LaB6 (Pm-3m) by r²SCAN => superconducting transition temperature for μ* = 0.10 0.00 K, superconducting transition temperature for μ* = 0.16 0.00 K